* clean (110) surface of tungsten, reaction [S]* + MoCp2H2 → H* + [S]MoH(C5H5)2* (MoCp2H2 = bis(cyclopentadienyl)dihydridomolybdenum) at a full inhibitor layer of butanethiol (bound by BuSH → C4H9* + S* + ½ H2; 2.7 per nm²), 1.48 nm² cell: r2SCAN+rVV10 (remark: a spectator ligand has slipped on or left its metal) d(Mo–S) of the reacting pair at the TS 2.48 Å, d(Mo–H) of the reacting pair at the TS 1.93 Å, d(H–W) of the reacting pair at the TS 2.19 Å, d(S–W) of the reacting pair at the TS 2.49 Å
* amorphous Al2O3 with 7.2 OH/nm², reaction [C8H17S]* + Mo(CO)6 → [C8H17S]Mo(CO)5* + CO at a full inhibitor layer of 1-octanethiol (bound by OctSH + OH* → C8H17S* + H2O; 4.5 per nm²), less one molecule per cell,, 1.11 nm² cell: r2SCAN+rVV10 (remark: an unconfirmed saddle; one patch of a glass that a learned potential made; the slab has a lower form) d(Mo–S) of the reacting pair at the TS 3.24 Å, d(Mo–C) of the reacting pair at the TS 2.43 Å
* bare a-HfO2, reaction [C4H9S]* + MoO2Cl2 → Cl* + [C4H9S]MoO2Cl at a full inhibitor layer of butanethiol (bound by BuSH → C4H9S* + H*; 0.8 per nm²), 1.19 nm² cell: r2SCAN+rVV10 (remark: an unconfirmed saddle; one patch of a glass that a learned potential made) d(Mo–S) of the reacting pair at the TS 2.28 Å, d(Cl–Hf) of the reacting pair at the TS 2.48 Å, d(Mo–Cl) of the reacting pair at the TS 3.39 Å, d(S–Hf) of the reacting pair at the TS 4.01 Å